Computed values

We ran G0W0 from r2SCAN + r2SCAN relaxation energies on Zn(Si) in beta-silicon nitride (remark: the host's gap may be too narrow; not converged with the cell's size; not checked against measurements) and found that its transition level above valence band (-1/-2) is 1.71 eV.